crystal & symmetry & theory & remark & result \\
\hline
K$_{2}$SeS$_{2}$ & Cmc2$_{1}$, orthorhombic & r2SCAN + spin-orbit coupling & - & r2SCAN E$_{g}$ w/ SOC 1.32 eV \\
In$_{6}$Zr & Fm$\bar{3}$m, cubic & r²SCAN & metallic, and in good metals electrons carry most of the heat & electronic thermal conductivity LσT at 300 K (Wiedemann–Franz) 19 W m-1 K-1; K/μ 2.54; compressional wave velocity 3.57 km/s; speed of sound (transverse waves) 1.81 km/s; mean acoustic wave velocity 2.03 km/s; Θ$_{D}$ 207 K; minimum lattice contribution to the thermal conductivity 0.47 W m-1 K-1 \\
C$_{16}$H$_{12}$CdN$_{6}$S$_{4}$ & P2$_{1}$/c, monoclinic & r2SCAN+rVV10 shifted to the HSE06 gap & - & theoretical offset of the absorption onset above the band gap 0.17 eV; energy at which direct absorption first reaches 10 per micrometre 2.77 eV; direct optical absorption coefficient α at λ = 589 nm 0.023 per μm; ideal solar cell efficiency for a 0.5 μm thick absorber with direct absorption only 15.6 % \\
Au$_{3}$YLa & Cmcm, orthorhombic & r²SCAN & - & interband ε$_{2}$ at 3 eV 5.3; interband ε$_{2}$ at 5 eV 7.0 \\
PdCoBi$_{2}$O$_{6}$ & P2$_{1}$/c, monoclinic & r2SCAN+U & - & maximum local spin magnetic moment μ$_{spin}$ within a sphere 2.55 Bohr magnetons; energy of the lowest competing magnetic order relative to the lowest altermagnetic order -5.8 meV per magnetic atom \\
Al$_{2}$MnTa & P4mm, tetragonal & r²SCAN & - & lightness in the CIE L*a*b* color space 78; redness (a*) -1; b* value -3; CIELAB chroma C* 3 \\
Ca2MgZn & Cmcm & r²SCAN & - & average atomic basin volume of calcium from Bader analysis 18.0 Å3; average atomic basin volume of magnesium from Bader analysis 24.7 Å3; average atomic basin volume of zinc from Bader analysis 51.1 Å3 \\
apatite-type strontium chlorovanadate & - & r²SCAN & - & main component V$_{zz}$ of the EFG tensor at V -2.82 ×10²¹ V/m²; η$_{Q}$(V) 0.01; absolute value of eQV_zz/h at the vanadium nucleus 3.55 MHz; highest zero-field quadrupole resonance frequency of the V nuclei 0.760 MHz; main component V$_{zz}$ of the EFG tensor at Cl 2.48 ×10²¹ V/m²; η$_{Q}$(Cl) 0.00 \\